DFT results

1. Ac2RhSi3 (Fmmm): r2SCAN meta-GGA volume per atom 23.5 Å³ per atom
2. LiRh<sub>2</sub>Ge (Fm-3m): r2SCAN meta-GGA imaginary part of the interband dielectric function at 0.5 eV 16, imaginary part of the interband dielectric function at 0.75 eV 12, imaginary part of the interband dielectric function at 1 eV 13, imaginary part of the interband dielectric function at 1.25 eV 13, imaginary part of the interband dielectric function at 1.5 eV 14, imaginary part of the interband dielectric function at 2 eV 15
3. MgPd<sub>2</sub> (I4/mmm): r2SCAN meta-GGA Pd 4d partial density of states at the Fermi level per eV per Pd atom 0.22
4. Ce<sub>2</sub>SbON (I-4m2): r2SCAN meta-GGA B/G ratio 2.22, longitudinal wave velocity 4.28 km/s, speed of sound (transverse waves) 2.27 km/s, average sound speed v<sub>avg</sub> 2.54 km/s, Debye temperature (Θ<sub>D</sub>) 278 K, theoretical minimum κ<sub>L</sub> 0.66 W m-1 K-1
5. V<sub>12</sub>Rh<sub>3</sub>Ga (Pmmm): r2SCAN meta-GGA heat of formation -0.34 eV/atom
6. C<sub>4</sub>H<sub>5</sub>CoN<sub>9</sub> (P2<sub>1</sub>/c): r2SCAN+rVV10 elastic modulus c<sub>46</sub> -9.7 GPa
7. Mg3CrAu12 (P4/mmm): r2SCAN meta-GGA DOS at the Fermi level 0.31 per eV per atom
8. Ag6Ga (R-3m): r2SCAN meta-GGA optical absorption per unit volume of a small spherical particle in water between 400 and 700 nm 30 μm²/μm³, optical absorption per unit volume of a small spherical particle in water between 700 and 1350 nm 1.3 μm²/μm³